DFT results

DFT-r2SCAN gives tetragonal LiZrPdIn [P4/nmm, No. 129] a D$_{calc}$ of 7.151 g cm⁻³, a mean nearest-neighbour distance of 2.764 Å, a unit cell dimension a of 4.861 Å, a lattice constant c of 6.278 Å and an average nearest-neighbor distance at the 14-coordinate Pd site of 3.099 Å.

RPA@r2SCAN predicts that rhombohedral NaAlS$_{2}$ [R3m, No. 160] has a heat of formation of -1.4 eV atom⁻¹.

AM05 predicts that Si2CGe [Cmm2] has a mean density of states in a window of roughly ±0.4 eV centred on E$_{F}$ of 0.064 states/eV per atom.

PBEsol+DMFT gives tetragonal VPd$_{5}$Te [P4/mmm, No. 123] (+0.75% uniaxial strain along [001]) a largest lasting magnetic moment of any d shell in the paramagnetic regime of 2.122 μB and a maximum instantaneous local moment of a d shell of 2.641 μB.

DFT-r2SCAN predicts that V6Cr5Tl [Immm] has a volume per atom of 13 Å³/atom.

DFT-HSE06 gives trigonal NaCuBrI [P3m1, No. 156] (on the lattice of AgCuBrI) a calculated E$_{gap}$ of 3.0 eV.

EAM (force field) gives cubic TaNi$_{7}$ [Fm-3m, No. 225] (+3% uniaxial strain along [110]) a strain energy E$_{s}$ of 6.812 meV/atom and a uniaxial stress (tension positive) of 5.908 GPa.

DFT-r2SCAN predicts that MoIr [Pnma] (-1% uniaxial strain along [001]) has a calculated E$_{gap}$ of 0.0 eV. Experimentally, unstrained MoIr (Pmma) has a band gap of 0 eV (a metal, no gap).

DFT (LDA) predicts that Fe2Pd3Pt2Ni [Amm2] (-4.5% uniaxial strain along [010]) has a net magnetic moment μ of 0.9 μB/atom.

HISS predicts that rhombohedral Ag$_{2}$IrBr$_{6}$ [R-3, No. 148] (on the lattice of Ag2IrCl6) has a mean density of states in a window of roughly ±0.2 eV centred on E$_{F}$ of 0.653 states/eV per atom.

DFT-HSE06 predicts that orthorhombic Hf$_{4}$Ti$_{2}$SiGe$_{3}$ [Amm2, No. 38] has a mean density of states in a window of roughly ±0.2 eV centred on E$_{F}$ of 0.546 states/eV per atom.

PET-MAD-S 1.6 (machine-learned potential) predicts that Pb4CdTe5 [P-6m2] has a frequency of the lowest Γ-point optical mode (negative values denote imaginary frequencies) of 10.90 cm-1.